Computed values

With DFT (PBEsol), we obtain for ZrSn3S6Se2 (C2/m) (remark: doubtful: the gap is so narrow that the bands may be inverted) a m_h* (harmonic average over directions) of 0.685 m_0. With LDA (VWN), we obtain for Ag3Pd5 (Cmmm) (under uniaxial strain of +1.6% in the [010] direction, other dimensions fixed) a calculated band-gap energy of 0.00 eV. With hybrid DFT (HSE06), we obtain for SnSeTe (P-3m1) a D(E) averaged from about 0.2 eV below to about 0.2 eV above E_F of 0.419 states/eV per atom. With GW (G0W0@HSE06), we obtain for Mg3Cd3S4Se2 (P4mm) a calculated band-gap energy of 1.85 eV.